{"compound": "orthorhombic Al2Ti", "space_group": "Pmmn", "system": "neutral Al_{Ti} center, supercell size: 24 atoms", "method": "LDA", "density of states within about 0.4 eV of the Fermi level [states/eV per atom]": 0.677}
{"compound": "YSeF", "space_group": "P63/mmc", "system": "(11-20) surface, 7.9 Å film", "method": "HISS", "calculated band gap [eV]": 3.50}
{"compound": "tetragonal BiZrY", "space_group": "I4/mmm", "system": "Sb_{Bi} center, substitution level 1/10", "method": "PBEsol", "substitution energy [eV]": -0.73}
{"compound": "trigonal Rh3ZrY2(10-10) surface", "space_group": "P-3m1", "system": "film 12.2 angstroms in thickness", "method": "MS-B86bl", "density of states within about 0.2 eV of the Fermi level [states/eV per atom]": 0.584}